First-principles data

ZnCd3Se4 [P-43m] by PBE => alloy formation enthalpy from the F-43m parent compounds ZnSe and CdSe 8.201 meV atom⁻¹
CdSe4Zn3 [P-43m, cubic] by LDA => alloy formation enthalpy from the F-43m parent compounds ZnSe and CdSe 12.34 meV atom⁻¹
CdSe2Zn [P-4m2, tetragonal] by LDA => alloy formation enthalpy from the F-43m parent compounds ZnSe and CdSe 13.09 meV atom⁻¹